Simulation summary

| Compound | System | Method | Remark | Result |
|---|---|---|---|---|
| gas-phase reaction Se(tBu)2 → SeH(tBu) + Me2C=CH2 | - | transition-state theory on ωB97M-V//PBE0-D3(BJ) | not checked against measurements | log10 of the high-pressure rate constant in s⁻¹ (200 °C) -10.8; log10 of the high-pressure rate constant in s⁻¹ (300 °C) -6.4; log10 of the high-pressure rate constant in s⁻¹ (400 °C) -3.2 |
| O_i defect in amorphous In-Ga-Zn oxide, cation ratio In:Ga:Zn = 2:1:3 | at a site where it rests at charge 0 as a peroxide ion, with O bonded to Zn at 1.95 Å, Zn at 2.13 Å, In at 2.24 Å, and O bonded to Zn at 2.02 Å, Ga at 2.16 Å, Zn at 2.47 Å | HSE06 (relaxed in HSE06) | a learned potential made the glass; not checked against measurements, and a related check on crystals missed; one site in one model; includes a lasting rearrangement of the glass; a lower form of another sort isn't counted | effective correlation energy U -1.25 eV |
| one Al atom adsorbed on clean p(2×2)-reconstructed Si(100) with asymmetric dimers | - | transition-state theory on PBEsol with r2SCAN+rVV10's prefactor | the same calculation in r2SCAN+rVV10 missed its lab check on barriers | rate per path of hopping in the easiest direction (25 °C) 33000 s⁻¹; rate per path of hopping in the easiest direction (100 °C) 1.3e+06 s⁻¹; rate per path of hopping in the easiest direction (250 °C) 9e+07 s⁻¹; rate per path of hopping in the easiest direction (400 °C) 9.4e+08 s⁻¹ |
| tetragonal (P42/nmc) Hf₀.₅Zr₀.₅O₂:Gd with Gd at a cation-site fraction of 6.25% and compensating V_O at an O-site fraction of 1.56% | lattice-matched to the polar phase's (001) plane under +2% biaxial strain, own minimum-energy orientation, cation disorder from a single Hf₁₅Zr₁₅Gd₂O₆₃ SQS | r2SCAN+rVV10 | the tetragonal cell is distorted, and is tetragonal only on average | mean Born effective charge of Gd 3.94 e; mean Born effective charge of Hf 5.08 e; mean Born effective charge of Zr 5.16 e; mean Born effective charge of O -2.56 e |